Simulation summary

Sn₃Ge₅SeTe₇ (space group P1, No. 1), Sb-on-Te substitution (site 2 of 7), 1 out of 14 / DFT-HSE06 / theoretical widest gap in the density of states around EF: 0.332 eV / theoretical E_gap (HOMO-LUMO): 0.000 eV
Mn₃Co₂Pt₂Ni₅ (space group Pm, No. 6), Au-on-Pt substitution (next to 4 Co, 4 Mn, 2 Ni and 2 Pt), 1 out of 4 / DFT-r2SCAN (remark: doubtful: the cell isn't fully relaxed) / substitution energy E_sub: 0.8 eV